Within r²SCAN+rVV10, Cu5Mn2GeAs2 (I4/mmm) is found to have a magnetic moment of 0.00 Bohr magnetons per atom.
Sc2Rh (I4/mmm) was studied in GGA-PBE, where its magnetic moment equals 0.00 Bohr magnetons per atom.
Within r²SCAN+rVV10, BaLiCl3 (R-3c) is found to have a magnetic moment of 0.00 Bohr magnetons per atom.
Cd2Na2O3 (I41md) was studied in r²SCAN, where its magnetic moment equals 0.00 Bohr magnetons per atom.
Ag2BaO2 (I41/amd) was studied in HSE, where its magnetic moment equals 0.00 Bohr magnetons per atom.
ZnMg2N2 (P3m1) was studied in r²SCANh, where its magnetic moment equals 0.00 Bohr magnetons per atom.
Within r²SCAN+U, Cs4Mn3Br12 (Im-3m) is found to have a magnetic moment of 0.68 Bohr magnetons per atom.
CoV2B6 (P6/mmm) was studied in GGA-PBE, where its magnetic moment equals 0.00 Bohr magnetons per atom.
Within r²SCAN+rVV10, ThSrF6 (I41/a) is found to have a magnetic moment of 0.00 Bohr magnetons per atom.
Within r²SCAN+rVV10, BiSrS2F (P4/nmm) is found to have a magnetic moment of 0.00 Bohr magnetons per atom.
Within r²SCAN+rVV10, ordered InTe0.5S0.5 (R3m) is found to have a magnetic moment of 0.00 Bohr magnetons per atom.
Within r²SCAN, Al3ScO6 (R3) is found to have a magnetic moment of 0.00 Bohr magnetons per atom.
Within GGA-PBE, ReIr (Pmma) is found to have a magnetic moment of 0.00 Bohr magnetons per atom.
Within r²SCAN, Os2CaB2 (Fdd2) is found to have a magnetic moment of 0.00 Bohr magnetons per atom.
Within r²SCAN, Tl2CdSnSe4 (I-42m) is found to have a magnetic moment of 0.00 Bohr magnetons per atom.
RbHSO4·H2O (P1) was studied in rev-vdW-DF2, where its magnetic moment equals 0.00 Bohr magnetons per atom.
Within r²SCAN+rVV10, SrAg2TlTe4 (I4mm) is found to have a magnetic moment of 0.00 Bohr magnetons per atom.
Bi6Mg7Pr2 (P3m1) was studied in r²SCAN (remark: 4f moments left out), where its magnetic moment equals 0.00 Bohr magnetons per atom.
Within optB86b-vdW, MgK2SbI (Pmmn) is found to have a magnetic moment of 0.00 Bohr magnetons per atom.
Within r²SCAN, Sr2SiO4 (P-3m1) is found to have a magnetic moment of 0.00 Bohr magnetons per atom.
VAgO3 (Pnma) was studied in r²SCAN+U, where its magnetic moment equals 0.00 Bohr magnetons per atom.
Within r²SCAN, GaCuBr4 (I-4) is found to have a magnetic moment of 0.00 Bohr magnetons per atom.
Cs5CoCl4F4 (Cmmm) was studied in r²SCAN (remark: the magnetic order is undecided), where its magnetic moment equals 0.29 Bohr magnetons per atom.
beta-SnS (Cmcm) was studied in GGA-PBE, where its magnetic moment equals 0.00 Bohr magnetons per atom.
Within r²SCAN+rVV10, NbNdO4 (Cmc21) (remark: 4f moments left out) is found to have a magnetic moment of 0.00 Bohr magnetons per atom.
half-Heusler TaCoSn (F-43m) was studied in r²SCAN, where its magnetic moment equals 0.00 Bohr magnetons per atom.
Within r²SCAN, Ca4Al5B11O28 (P2) is found to have a magnetic moment of 0.00 Bohr magnetons per atom.
FeNaPO4 (Cmcm) was studied in r²SCAN+U, where its magnetic moment equals 0.00 Bohr magnetons per atom.
Within r²SCANh, ZnK2SiO4 (I-4) is found to have a magnetic moment of 0.00 Bohr magnetons per atom.
Within r²SCAN+U, CrLiNa2F6 (P21/c) (remark: the magnetic order is undecided) is found to have a magnetic moment of 0.30 Bohr magnetons per atom.
KFeOHF3 (Pnma) was studied in r²SCAN, where its magnetic moment equals 0.00 Bohr magnetons per atom.
Within r²SCAN+rVV10, Lu2LiPS2 (P-3m1) is found to have a magnetic moment of 0.00 Bohr magnetons per atom.